Relaxed structures from a DFT study of Hf(N(CH3)2)4(NH2) adsorbed on Hf/N-terminated HfN(100)

They can include metastable forms and reference structures, such as a clean host or a free molecule. Learned potentials proposed many of the starting structures, and made any amorphous part.

A slab (C8H26Hf61N65), relaxed in rev-vdW-DF2 with the first 60 atoms held:
160
Lattice="13.205 0 0 -6.2141 11.6514 0 0 0 27.5" pbc="T T F"
N 0.01 0 6
Hf 8.166 0.388 6
N 3.117 0.777 6
Hf 11.273 1.165 6
N 6.224 1.554 6
Hf 1.175 1.942 6
N 9.331 2.33 6
Hf 4.282 2.719 6
N -0.767 3.107 6
Hf 7.389 3.495 6
N 2.34 3.884 6
Hf 10.496 4.272 6
N 5.447 4.661 6
Hf 0.398 5.049 6
N 8.554 5.437 6
Hf 3.505 5.826 6
N -1.544 6.214 6
Hf 6.613 6.603 6
N 1.563 6.991 6
Hf -3.485 7.379 6
N 4.671 7.768 6
Hf -0.378 8.156 6
N 7.778 8.544 6
Hf 2.729 8.933 6
N -2.32 9.321 6
Hf 5.836 9.71 6
N 0.787 10.098 6
Hf -4.262 10.486 6
N 3.894 10.875 6
Hf -1.155 11.263 6
Hf 0.01 0 8.265
N 8.166 0.388 8.265
Hf 3.117 0.777 8.265
N 11.273 1.165 8.265
Hf 6.224 1.554 8.265
N 1.175 1.942 8.265
Hf 9.331 2.33 8.265
N 4.282 2.719 8.265
Hf -0.767 3.107 8.265
N 7.389 3.495 8.265
Hf 2.34 3.884 8.265
N 10.496 4.272 8.265
Hf 5.447 4.661 8.265
N 0.398 5.049 8.265
Hf 8.554 5.437 8.265
N 3.505 5.826 8.265
Hf -1.544 6.214 8.265
N 6.613 6.603 8.265
Hf 1.563 6.991 8.265
N -3.485 7.379 8.265
Hf 4.671 7.768 8.265
N -0.378 8.156 8.265
Hf 7.778 8.544 8.265
N 2.729 8.933 8.265
Hf -2.32 9.321 8.265
N 5.836 9.71 8.265
Hf 0.787 10.098 8.265
N -4.262 10.486 8.265
Hf 3.894 10.875 8.265
N -1.155 11.263 8.265
Hf 8.199 0.399 10.53
Hf 1.142 1.935 10.533
Hf 4.279 2.72 10.53
Hf 7.405 3.485 10.531
Hf 10.502 4.238 10.529
Hf 0.385 5.028 10.531
Hf 3.507 5.825 10.522
Hf 6.608 6.601 10.526
Hf -3.482 7.376 10.527
Hf -0.378 8.156 10.525
Hf 2.743 8.954 10.529
Hf 5.828 9.743 10.542
Hf -4.281 10.497 10.526
Hf -1.153 11.26 10.529
N 0.012 0 10.566
N 3.109 0.779 10.554
N 6.233 1.55 10.566
N 9.333 2.33 10.571
N -0.771 3.103 10.57
N 2.331 3.877 10.563
N 5.454 4.655 10.565
N 8.561 5.43 10.567
N -1.546 6.202 10.56
N 1.565 6.991 10.572
N 4.673 7.777 10.563
N 7.773 8.549 10.569
N -2.327 9.323 10.562
N 0.796 10.105 10.559
N 3.895 10.879 10.569
Hf 11.278 1.16 10.665
Hf 3.13 0.774 12.703
Hf 6.205 1.555 12.703
Hf 2.357 3.892 12.704
Hf 5.445 4.66 12.715
Hf 8.545 5.447 12.704
Hf -1.545 6.23 12.704
Hf 1.562 6.991 12.709
Hf 4.675 7.751 12.706
Hf 7.783 8.528 12.713
Hf -2.314 9.316 12.707
Hf 0.77 10.093 12.707
N 8.144 0.389 12.789
N 1.197 1.96 12.799
N 7.378 3.501 12.835
N 10.487 4.289 12.794
N 0.407 5.066 12.833
N 2.717 8.914 12.818
N 5.846 9.674 12.835
N -4.237 10.464 12.796
Hf 9.314 2.336 12.876
N 4.281 2.721 12.864
Hf -0.752 3.134 12.873
N 3.504 5.827 12.855
N 6.613 6.598 12.859
N -3.484 7.375 12.861
N -0.374 8.152 12.859
Hf 3.877 10.851 12.871
N -1.157 11.261 12.868
Hf -6.169 11.632 12.861
N 11.287 1.157 12.981
H 2.058 1.339 14.938
N 0.376 0.022 15.165
H 7.952 0.281 15.19
N 9.492 2.248 15.156
N -0.935 3.246 15.175
H 10.556 4.531 15.152
H 4.853 9.131 15.233
N 3.603 10.871 15.152
H -3.753 11.258 15.211
Hf 11.393 1.078 15.268
H 1.591 10.17 15.259
H 7.98 9.633 15.366
C 1.758 0.426 15.477
H 8.687 1.782 15.58
H 1.042 2.571 15.566
H 9.525 3.161 15.614
H 0.839 4.338 15.622
H -1.12 5.33 15.556
C 2.215 11.038 15.601
C -1.704 4.389 15.688
H 3.176 8.861 15.714
H 6.255 9.941 15.686
C 4.008 9.589 15.769
C 7.25 10.358 15.808
C 0.361 3.364 15.865
H 1.916 0.624 16.556
H 2.127 11.04 16.704
H -1.9 4.292 16.776
H 4.288 9.704 16.835
H 7.475 10.403 16.891
H 0.242 3.325 16.965
N 11.442 0.948 17.364
H 9.338 1.089 17.588
H 0.328 0.934 17.662
C 12.6 0.91 18.235
C 10.248 0.975 18.191
H 10.139 0.048 18.796
H -0.591 1.776 18.933
H 10.274 1.82 18.912
H 6.397 11.65 18.872

A slab (C8H26Hf61N65), relaxed in rev-vdW-DF2 with the first 60 atoms held:
160
Lattice="13.205 0 0 -6.2141 11.6514 0 0 0 27.5" pbc="T T F"
N 0.01 0 6
Hf 8.166 0.388 6
N 3.117 0.777 6
Hf 11.273 1.165 6
N 6.224 1.554 6
Hf 1.175 1.942 6
N 9.331 2.33 6
Hf 4.282 2.719 6
N -0.767 3.107 6
Hf 7.389 3.495 6
N 2.34 3.884 6
Hf 10.496 4.272 6
N 5.447 4.661 6
Hf 0.398 5.049 6
N 8.554 5.437 6
Hf 3.505 5.826 6
N -1.544 6.214 6
Hf 6.613 6.603 6
N 1.563 6.991 6
Hf -3.485 7.379 6
N 4.671 7.768 6
Hf -0.378 8.156 6
N 7.778 8.544 6
Hf 2.729 8.933 6
N -2.32 9.321 6
Hf 5.836 9.71 6
N 0.787 10.098 6
Hf -4.262 10.486 6
N 3.894 10.875 6
Hf -1.155 11.263 6
Hf 0.01 0 8.265
N 8.166 0.388 8.265
Hf 3.117 0.777 8.265
N 11.273 1.165 8.265
Hf 6.224 1.554 8.265
N 1.175 1.942 8.265
Hf 9.331 2.33 8.265
N 4.282 2.719 8.265
Hf -0.767 3.107 8.265
N 7.389 3.495 8.265
Hf 2.34 3.884 8.265
N 10.496 4.272 8.265
Hf 5.447 4.661 8.265
N 0.398 5.049 8.265
Hf 8.554 5.437 8.265
N 3.505 5.826 8.265
Hf -1.544 6.214 8.265
N 6.613 6.603 8.265
Hf 1.563 6.991 8.265
N -3.485 7.379 8.265
Hf 4.671 7.768 8.265
N -0.378 8.156 8.265
Hf 7.778 8.544 8.265
N 2.729 8.933 8.265
Hf -2.32 9.321 8.265
N 5.836 9.71 8.265
Hf 0.787 10.098 8.265
N -4.262 10.486 8.265
Hf 3.894 10.875 8.265
N -1.155 11.263 8.265
Hf 8.183 0.376 10.531
Hf 11.281 1.132 10.53
Hf 1.164 1.921 10.521
Hf 4.285 2.714 10.52
Hf 7.389 3.493 10.529
Hf 10.496 4.273 10.529
Hf 0.394 5.051 10.521
Hf 3.508 5.834 10.52
Hf 6.616 6.629 10.535
Hf -3.504 7.389 10.534
Hf -0.378 8.154 10.53
Hf 2.75 8.947 10.536
Hf -4.296 10.476 10.534
Hf -1.155 11.262 10.53
N 0.01 0.001 10.552
N 3.11 0.767 10.566
N 6.232 1.546 10.563
N 9.339 2.322 10.566
N -0.77 3.097 10.564
N 2.337 3.879 10.577
N 5.449 4.667 10.558
N 8.55 5.441 10.564
N -1.552 6.218 10.566
N 1.569 6.996 10.564
N 4.674 7.777 10.562
N 7.778 8.544 10.573
N -2.33 9.322 10.569
Hf 5.841 9.716 10.649
N 0.792 10.096 10.565
N 3.895 10.874 10.573
Hf 3.133 0.781 12.705
Hf 6.221 1.552 12.711
Hf 9.325 2.339 12.71
Hf -0.77 3.125 12.702
Hf 2.339 3.882 12.715
Hf 5.451 4.634 12.697
Hf 8.556 5.426 12.713
Hf -1.543 6.211 12.714
Hf 1.545 6.986 12.709
Hf 4.647 7.725 12.746
Hf -2.312 9.32 12.713
Hf 0.781 10.093 12.716
N 8.155 0.394 12.822
N 11.271 1.186 12.804
N 1.185 1.961 12.804
N 3.495 5.804 12.802
N 6.612 6.574 12.82
N -3.477 7.37 12.83
N 2.711 8.918 12.832
N -4.245 10.493 12.816
Hf 0.027 0.018 12.851
N 4.279 2.715 12.853
N 7.388 3.488 12.864
N 10.497 4.272 12.863
N 0.398 5.046 12.851
N -0.381 8.152 12.864
Hf 7.781 8.534 12.879
Hf 3.886 10.884 12.874
N -1.154 11.262 12.862
N 5.825 9.698 13.046
H 5.112 6.824 14.785
N 13.147 0.083 15.074
N 7.852 8.565 15.181
N 3.87 11.023 15.17
H 10.873 1.354 15.299
H 3.359 6.92 15.275
H -4.079 10.27 15.317
H 1.742 10.902 15.334
H 12.677 0.939 15.375
H 9.096 1.254 15.388
H 7.018 6.613 15.42
H 8.807 6.67 15.415
H -3.237 8.703 15.443
H 2.607 9.324 15.41
Hf 5.875 9.771 15.485
H 0.833 0.097 15.581
C 4.413 6.991 15.638
C 10.047 0.746 15.686
C 7.883 7.202 15.743
C -4.169 9.254 15.72
C 2.658 10.377 15.705
H 4.571 6.084 16.27
N 4.711 8.213 16.325
H 10.073 0.768 16.794
H 7.904 7.213 16.848
H -4.191 9.306 16.824
H 2.619 10.438 16.809
H 12.415 0.734 17.421
H 2.887 8.072 17.412
N 6.357 10.266 17.476
C 3.975 8.213 17.58
H 6.554 8.254 18.106
H 4.12 9.158 18.117
C 6.58 11.578 18.058
H 4.3 7.379 18.236
H 0.666 0.125 18.258
C 6.721 9.272 18.475
H 7.791 9.361 18.764
H 12.277 0.015 19.036
H 6.138 9.397 19.412
